First-principles data

Calculations on Mg2CaTe3 (P-3m1) with DFT-PBEsol yield a V/N of 27 A^3/atom.
With DFT-PBEsol, we obtain for Ag4TeS7 (P1) (+1.2% biaxial strain in the (001) plane) a lowest Γ-point phonon frequency excluding acoustic modes (imaginary reported as negative) of 31.08 1/cm.
Calculations on TiPt4 (I4/m) with optPBE-vdW yield a V/N of 16 A^3/atom.
Calculations on MoTiN2 (P-6) with r²SCAN-L yield a V/N of 11 A^3/atom.
With DFT-r2SCAN, we obtain for MoVSi2C4 (P3m1) an average DOS within approximately ±0.2 eV of the Fermi level of 0.443 states/eV per atom.
With PET-MAD-S 1.6 (machine-learned potential), we obtain for BaCu2InSn (I-4m2) (remark: without LO-TO splitting) a highest-frequency Γ mode without LO–TO splitting of 148 1/cm.
Calculations on In2NSb (Pmc2_1) with DFT-r2SCAN yield a formation energy from the elements of 0.1 eV/atom.
Calculations on GaIn4NAs4 (I-4) with PET-OMAD-S (machine-learned potential) yield a formation energy from the elements of -0.1 eV/atom.